Calculated properties

Compound; System; Theory; Remark; Rise of the departing fragment (at 317.39 fs) [Å]; Rise of the departing fragment (at 498.89 fs) [Å]; Rise of the departing fragment (at 601.79 fs) [Å]
rearranged form of bare monoclinic HfO2(001), then modified (added HCl: 5.7 per nm²); recoil ejection of HfCl2 from the surface, single trajectory, E_recoil = 10.75 eV, HfCl2 with its bridging ligands kicked collectively along the outward normal, 5 Hf–O + 1 Cl–Hf bonds to the surface, Hf depth 2.20 Å below the top atom, cell area 1.06 nm², 0 K, leaving fragment = kicked atoms + ligands still attached − any lost; r2SCAN molecular dynamics; may be off, as the trajectory didn't conserve energy well; 3.50; 4.00; 4.50